Computed values

| Crystal | Space group | Method | Result |
|---|---|---|---|
| triclinic C10H5F4MnO2 | #2 | r2SCAN+rVV10 | mean atoms-in-molecules (AIM) charge on Mn 1.06 e; mean atoms-in-molecules (AIM) charge on H 0.12 e; mean atoms-in-molecules (AIM) charge on C 0.35 e; mean atoms-in-molecules (AIM) charge on O -1.20 e; mean atoms-in-molecules (AIM) charge on F -0.68 e |
| Cs2Mg3F8 | C2/m | DFT (r2SCAN) | mean atoms-in-molecules (AIM) charge on Cs 0.92 e; mean atoms-in-molecules (AIM) charge on Mg 1.79 e; mean atoms-in-molecules (AIM) charge on F -0.90 e |
| trigonal Ba3Bi2CdO9 | #164 | DFT (r2SCAN) | mean atoms-in-molecules (AIM) charge on Ba 1.61 e; mean atoms-in-molecules (AIM) charge on Bi 2.56 e; mean atoms-in-molecules (AIM) charge on Cd 1.40 e; mean atoms-in-molecules (AIM) charge on O -1.26 e |
| orthorhombic Ba2CuGeSi2 | #69 | DFT (r2SCAN) | mean atoms-in-molecules (AIM) charge on Ba 1.23 e; mean atoms-in-molecules (AIM) charge on Cu -0.35 e; mean atoms-in-molecules (AIM) charge on Ge -0.88 e; mean atoms-in-molecules (AIM) charge on Si -0.61 e |
| orthorhombic Nb6WIr | #38 | DFT (r2SCAN) | mean atoms-in-molecules (AIM) charge on Nb 0.46 e; mean atoms-in-molecules (AIM) charge on W -0.83 e; mean atoms-in-molecules (AIM) charge on Ir -1.93 e |
| Hf2TlC MAX phase | - | DFT (r2SCAN) | mean atoms-in-molecules (AIM) charge on Hf 1.67 e; mean atoms-in-molecules (AIM) charge on Tl -1.00 e; mean atoms-in-molecules (AIM) charge on C -2.33 e |
| triclinic Ag2PSe5 | #1 | r2SCAN+rVV10 | mean atoms-in-molecules (AIM) charge on Ag 0.37 e; mean atoms-in-molecules (AIM) charge on P 0.35 e; mean atoms-in-molecules (AIM) charge on Se -0.22 e |
| orthorhombic Mg2CdSeS2 | #36 | r2SCAN+rVV10 | mean atoms-in-molecules (AIM) charge on Mg 1.67 e; mean atoms-in-molecules (AIM) charge on Cd 0.88 e; mean atoms-in-molecules (AIM) charge on Se -1.24 e; mean atoms-in-molecules (AIM) charge on S -1.49 e |